Computed values

Calculations on the reaction Ru(tmm)(CO)3 → Ru(tmm)(CO)2* + CO (Ru(tmm)(CO)3 = tricarbonyl(trimethylenemethane)ruthenium) on amorphous Si3N4 functionalized with fluorine at 4.3 atoms/nm² and NH at 4.3 groups/nm² (in-plane cell area 1.16 nm², pressure of the gas 10 Pa) with transition-state theory on r²SCAN+rVV10 (remark: this method missed its lab check on sticking probabilities; its edge-sharing tetrahedra may be unusually reactive; one patch of a glass that a learned potential made; the slab has a lower form; with estimated vibrations) yield an Arrhenius activation energy for reaction from the adsorbed state (250 °C) of 1.87 eV, a log10 of the frequency factor for reaction of the adsorbed molecule in s⁻¹ at 250 °C of 13.3, a base-10 logarithm of the unimolecular rate constant from the adsorbed state in s⁻¹ at 250 °C of -4.7, a decadic logarithm of the reverse reaction rate constant, k in s⁻¹, at 250 °C of 8.1 and a base-10 logarithm of the reactive sticking coefficient, 250 °C of -16.4.

With transition-state theory on optB88-vdW//r²SCAN+rVV10, we obtain for the reaction Hf(OtBu)4 → C16H35HfO4* + H* (by C-H scission; Hf(OtBu)4 = tetrakis(tert-butoxo)hafnium) on bare Mo(110) (1.54 nm² cell, gas at 10 Pa) (remark: r2SCAN+rVV10 missed its lab check on sticking probabilities; with estimated vibrations) an Arrhenius activation energy for reaction from the adsorbed state (250 °C) of 0.69 eV, a base-10 logarithm of the unimolecular rate constant from the adsorbed state in s⁻¹ at 250 °C of 6.9, a decadic logarithm of the reverse reaction rate constant, k in s⁻¹, at 250 °C of 3.5 and a base-10 logarithm of the reactive sticking coefficient, 250 °C of 0.0.

Calculations on the reaction [C4H10O3Si]H* + MoCl5 → [C4H10O3Si]MoCl4* + HCl at a full inhibitor layer of butyltrihydroxysilane (bound by Si(nBu)(OH)3 → SiC4H11O3* + ½ H2; 5.4 per nm²) on pristine W(110) (in-plane cell area 1.48 nm², pressure of the gas 10 Pa) with transition-state theory on r²SCAN+rVV10 (remark: not checked against measurements; each molecule is taken to wait as the bound ion; from a constrained structure, not a true saddle; the adsorbed precursor is ionized, so this holds only at about one per cell; with estimated vibrations) yield an Arrhenius activation energy for reaction from the adsorbed state (400 °C) of 2.28 eV, a log10 of the frequency factor for reaction of the adsorbed molecule in s⁻¹ at 400 °C of 11.4 and a base-10 logarithm of the unimolecular rate constant from the adsorbed state in s⁻¹ at 400 °C of -5.7.

Calculations on the reaction O-H* + Ru(tmm)(CO)3 → O-Ru(CO)3(tmm·H)* (Ru(tmm)(CO)3 = tricarbonyl(trimethylenemethane)ruthenium) at a full inhibitor layer of aniline (bound by aniline + OH* → C6H6N* + H2O; 2.7 per nm²), less one molecule per cell, on amorphous TiO2 with 4.1 OH per nm² (1.46 nm² cell, gas at 10 Pa) with transition-state theory on r²SCAN+rVV10 (remark: not checked against measurements; an unconfirmed saddle; one patch of a glass that a learned potential made; with estimated vibrations) yield an Arrhenius activation energy for reaction from the adsorbed state (250 °C) of 1.01 eV, a log10 of the frequency factor for reaction of the adsorbed molecule in s⁻¹ at 250 °C of 12.8, a base-10 logarithm of the unimolecular rate constant from the adsorbed state in s⁻¹ at 250 °C of 3.1, a decadic logarithm of the reverse reaction rate constant, k in s⁻¹, at 250 °C of 2.4 and a base-10 logarithm of the per-site forward rate in s⁻¹ at 250 °C, assuming no reverse reaction of -3.9.

With transition-state theory on r²SCAN+rVV10, we obtain for the reaction HfCp(NMe2)3 → C11H22HfN3* + H* (by C-H scission; HfCp(NMe2)3 = (cyclopentadienyl)tris(dimethylamido)hafnium) at a full inhibitor layer of butylamine (bound by BuNH2 → C4H10N* + ½ H2; 2.5 per nm²) on pristine Ru(0001) (in-plane cell area 1.57 nm², pressure of the gas 10 Pa) (remark: not checked against measurements; the inhibitors move aside, over an unknown barrier; with estimated vibrations) an Arrhenius activation energy for reaction from the adsorbed state (250 °C) of 1.04 eV, a log10 of the frequency factor for reaction of the adsorbed molecule in s⁻¹ at 250 °C of 8.4, a base-10 logarithm of the unimolecular rate constant from the adsorbed state in s⁻¹ at 250 °C of -1.7, a decadic logarithm of the reverse reaction rate constant, k in s⁻¹, at 250 °C of -1.1 and a base-10 logarithm of the reactive sticking coefficient, 250 °C of -13.4.

With transition-state theory on optB88-vdW//r²SCAN+rVV10, we obtain for the reaction Hf(NEtMe)4 → HfC12H32N4(H)* (in which the surface's O-H bond parts, with what it took from the surface in brackets; Hf(NEtMe)4 = tetrakis(ethylmethylamido)hafnium) at a full inhibitor layer of butanethiol (bound by BuSH + OH* → C4H9S* + H2O; 3.3 per nm²) on amorphous HfO2 film surface with an areal OH density of 6.7/nm² (in-plane cell area 1.19 nm², pressure of the gas 10 Pa) (remark: not checked against measurements; from a constrained structure, not a true saddle; one patch of a glass that a learned potential made; the top may be a constrained point on the way into the layer; with estimated vibrations) an Arrhenius activation energy for reaction from the adsorbed state (250 °C) of 0.59 eV, a base-10 logarithm of the unimolecular rate constant from the adsorbed state in s⁻¹ at 250 °C of 3.7, a decadic logarithm of the reverse reaction rate constant, k in s⁻¹, at 250 °C of 1.7 and a base-10 logarithm of the per-site forward rate in s⁻¹ at 250 °C, assuming no reverse reaction of -2.4.

With transition-state theory on rev-vdW-DF2//r²SCAN+rVV10, we obtain for the reaction O-H* + Ru(EtCp)(dmpd) → O-Ru(EtCp)* + Hdmpd (Ru(EtCp)(dmpd) = (2,4-dimethylpentadienyl)(ethylcyclopentadienyl)ruthenium) at a full inhibitor layer of bis(dimethylamino)dimethylsilane (bound by SiMe2(NMe2)2 + H* → SiC4H12N* + C2H7N; 2.1 per nm²) on amorphous SiO2 film surface with an areal OH density of 4.1/nm² (in-plane cell area 1.45 nm², pressure of the gas 10 Pa) (remark: not checked against measurements; one patch of a glass that a learned potential made; the slab has a lower form; with estimated vibrations) an Arrhenius activation energy for reaction from the adsorbed state (250 °C) of 1.27 eV, a base-10 logarithm of the unimolecular rate constant from the adsorbed state in s⁻¹ at 250 °C of 1.2, a decadic logarithm of the reverse reaction rate constant, k in s⁻¹, at 250 °C of 12.4, an E_a for desorption of the gaseous product (Arrhenius, 250 °C) of 1.23 eV, a log10(k_des/s⁻¹) of the gaseous product at 250 °C of 7.7 and a base-10 logarithm of the reactive sticking coefficient, 250 °C of -16.0.

With transition-state theory on ωB97M-V//r²SCAN+rVV10, we obtain for the reaction O-H* + Mo(NtBu)2(NMe2)2 → O-Mo(NtBu)2(NMe2)* + HNMe2 (Mo(NtBu)2(NMe2)2 = bis(tert-butylimido)bis(dimethylamido)molybdenum) at a full inhibitor layer of (dimethylamino)trimethylsilane (bound by SiMe3(NMe2) + H* → SiC3H9* + C2H7N; 2.7 per nm²), less one molecule per cell, on amorphous Al2O3 film surface with an areal OH density of 7.2/nm² (in-plane cell area 1.11 nm², pressure of the gas 10 Pa) (remark: not checked against measurements; crowded by its periodic images; from a constrained structure, not a true saddle; one patch of a glass that a learned potential made; the slab has a lower form; the true top may be higher; with estimated vibrations) an Arrhenius activation energy for reaction from the adsorbed state (250 °C) of 0.70 eV and a base-10 logarithm of the unimolecular rate constant from the adsorbed state in s⁻¹ at 250 °C of 3.4.

Calculations on the reaction RuCp2 → C10H9Ru* + H* (by C-H scission, with the H going to the surface's N; RuCp2 = bis(cyclopentadienyl)ruthenium) at a full inhibitor layer of ethanol (bound by EtOH → C2H5O* + ½ H2; 6.7 per nm²), less one molecule per cell, on pristine (100) surface of TiN (in-plane cell area 1.78 nm², pressure of the gas 10 Pa) with transition-state theory on r²SCAN+rVV10 (remark: not checked against measurements; a lower path may exist; its electronic state is in doubt; with estimated vibrations) yield an Arrhenius activation energy for reaction from the adsorbed state (250 °C) of 2.24 eV, a log10 of the frequency factor for reaction of the adsorbed molecule in s⁻¹ at 250 °C of 12.8, a base-10 logarithm of the unimolecular rate constant from the adsorbed state in s⁻¹ at 250 °C of -8.8 and a base-10 logarithm of the per-site forward rate in s⁻¹ at 250 °C, assuming no reverse reaction of -14.7.

Calculations on the reaction Mo(cht)(CO)3 → Mo(cht)(CO)2* + CO (Mo(cht)(CO)3 = tricarbonyl(cycloheptatriene)molybdenum) on AlN(0001) slab in which three of every four top aluminum atoms carry NH2 and the fourth carries NH3 (in-plane cell area 1.00 nm², pressure of the gas 10 Pa) with transition-state theory on r²SCAN+rVV10 (remark: this method missed its lab check on sticking probabilities; the polar slab has an unscreened field) yield an Arrhenius activation energy for reaction from the adsorbed state (250 °C) of 1.73 eV, a log10 of the frequency factor for reaction of the adsorbed molecule in s⁻¹ at 250 °C of 12.8, a base-10 logarithm of the unimolecular rate constant from the adsorbed state in s⁻¹ at 250 °C of -3.9, a decadic logarithm of the reverse reaction rate constant, k in s⁻¹, at 250 °C of 7.2 and a base-10 logarithm of the reactive sticking coefficient, 250 °C of -15.8.

Calculations on the reaction Mo(cht)(CO)3 → C10H7MoO3* + H* (by C-H scission; Mo(cht)(CO)3 = tricarbonyl(cycloheptatriene)molybdenum) on pristine Pt(111) (in-plane cell area 1.07 nm², pressure of the gas 10 Pa) with transition-state theory on rev-vdW-DF2//r²SCAN+rVV10 (remark: this method missed its lab check on sticking probabilities; a lower, reacted state exists; crowded by its periodic images; its electronic state is in doubt; the adsorbed molecule has a nearly broken bond) yield an Arrhenius activation energy for reaction from the adsorbed state (250 °C) of 1.05 eV and a base-10 logarithm of the unimolecular rate constant from the adsorbed state in s⁻¹ at 250 °C of 3.9.

Calculations on the reaction O-H* + Hf(NMe2)4 → O-Hf(NMe2)3* + HNMe2 (Hf(NMe2)4 = tetrakis(dimethylamido)hafnium) at a full inhibitor layer of butanal (bound by butanal + H* → C4H9O*; 3.0 per nm²), less one molecule per cell, on hydroxylated ZrO2(-111) in the monoclinic phase, with 4.5 bridging OH/nm² (in-plane cell area 1.33 nm², pressure of the gas 10 Pa) with transition-state theory on optB88-vdW//r²SCAN+rVV10 (remark: not checked against measurements; an unconfirmed saddle; with estimated vibrations) yield an Arrhenius activation energy for reaction from the adsorbed state (250 °C) of 0.50 eV, a base-10 logarithm of the unimolecular rate constant from the adsorbed state in s⁻¹ at 250 °C of 8.3, a decadic logarithm of the reverse reaction rate constant, k in s⁻¹, at 250 °C of 9.4 and a base-10 logarithm of the reactive sticking coefficient, 250 °C of 0.0.

With transition-state theory on rev-vdW-DF2//r²SCAN+rVV10, we obtain for the reaction O-H* + SiMe3(NMe2) → O-SiMe3* + HNMe2 (SiMe3(NMe2) = (dimethylamino)trimethylsilane) on wurtzite CoO(0001) with 5.7 bridging OH per nm² (a model of native cobalt oxide) (in-plane cell area 1.40 nm², pressure of the gas 10 Pa) (remark: this method missed its lab check on sticking probabilities; a lower path may exist; the saddle may be that of another motion; this method nearly closes the oxide's gap; with estimated vibrations) an Arrhenius activation energy for reaction from the adsorbed state (250 °C) of 0.78 eV, a base-10 logarithm of the unimolecular rate constant from the adsorbed state in s⁻¹ at 250 °C of 3.6, a decadic logarithm of the reverse reaction rate constant, k in s⁻¹, at 250 °C of 2.5 and a base-10 logarithm of the reactive sticking coefficient, 250 °C of -8.4.

With transition-state theory on r²SCAN+rVV10, we obtain for the reaction O-H* + Hf(NMe2)4 → O-Hf(NMe2)3* + HNMe2 (Hf(NMe2)4 = tetrakis(dimethylamido)hafnium) at a full inhibitor layer of acetic acid (bound by AcOH + OH* → C2H3O2* + H2O; 4.1 per nm²), less one molecule per cell, on amorphous MoO3 with 4.1 OH/nm² (model of the native oxide on Mo) (in-plane cell area 1.46 nm², pressure of the gas 10 Pa) (remark: not checked against measurements; a structure isn't fully relaxed; from a constrained structure, not a true saddle; its electronic state is in doubt; one patch of a glass that a learned potential made; the reference layer relaxed to a lower form; the true top may be higher; with estimated vibrations) an Arrhenius activation energy for reaction from the adsorbed state (250 °C) of 0.22 eV, a log10 of the frequency factor for reaction of the adsorbed molecule in s⁻¹ at 250 °C of 13.1 and a base-10 logarithm of the unimolecular rate constant from the adsorbed state in s⁻¹ at 250 °C of 11.0.

Calculations on the reaction aniline → NHPh* + H* (by N-H scission, opening one of the surface's Si-Si bonds) on Si(110) covered by a monolayer of hydrogen (one atom bound to each uppermost Si) (in-plane cell area 1.25 nm², pressure of the gas 10 Pa) with transition-state theory on r²SCAN+rVV10 (remark: this method missed its lab check on sticking probabilities) yield an Arrhenius activation energy for reaction from the adsorbed state (250 °C) of 1.46 eV, a log10 of the frequency factor for reaction of the adsorbed molecule in s⁻¹ at 250 °C of 11.5, a base-10 logarithm of the unimolecular rate constant from the adsorbed state in s⁻¹ at 250 °C of -2.6, a decadic logarithm of the reverse reaction rate constant, k in s⁻¹, at 250 °C of 1.4 and a base-10 logarithm of the per-site forward rate in s⁻¹ at 250 °C, assuming no reverse reaction of -11.1.

With transition-state theory on optB88-vdW//r²SCAN+rVV10, we obtain for the reaction [C6H5S]* + Hf(NMe2)4 → NMe2* + [C6H5S]Hf(NMe2)3 (Hf(NMe2)4 = tetrakis(dimethylamido)hafnium) at a full inhibitor layer of benzenethiol (bound by PhSH → C6H5S* + ½ H2; 5.4 per nm²), less one molecule per cell, on pristine Cu(111) (in-plane cell area 1.48 nm², pressure of the gas 10 Pa) (remark: not checked against measurements; a higher saddle may lie on the way; an inhibitor lifts off the surface, over an unknown barrier; from a constrained structure, not a true saddle; with estimated vibrations) an Arrhenius activation energy for reaction from the adsorbed state (250 °C) of 2.01 eV, a base-10 logarithm of the unimolecular rate constant from the adsorbed state in s⁻¹ at 250 °C of -9.5, a decadic logarithm of the reverse reaction rate constant, k in s⁻¹, at 250 °C of 5.9 and a base-10 logarithm of the reactive sticking coefficient, 250 °C of -21.6.

With transition-state theory on r²SCAN+rVV10, we obtain for the reaction C4H12NOSi* + H2 → C4H13NOSi + H* at a full inhibitor layer of bis(dimethylamino)dimethylsilane (bound by SiMe2(NMe2)2 + H* → SiC4H12N* + C2H7N; 3.1 per nm²) on amorphous Ta2O5 film surface with an areal OH density of 4.7/nm² (in-plane cell area 1.27 nm², pressure of the gas 10 Pa) (remark: this method missed its lab check on layers' densities and losses; an unconfirmed saddle; one patch of a glass that a learned potential made; the slab has a lower form; with estimated vibrations) an Arrhenius activation energy for reaction from the adsorbed state (250 °C) of 1.72 eV, a log10 of the frequency factor for reaction of the adsorbed molecule in s⁻¹ at 250 °C of 10.3, a base-10 logarithm of the unimolecular rate constant from the adsorbed state in s⁻¹ at 250 °C of -6.2, a decadic logarithm of the reverse reaction rate constant, k in s⁻¹, at 250 °C of 11.8 and a base-10 logarithm of the reactive sticking coefficient, 250 °C of -18.4.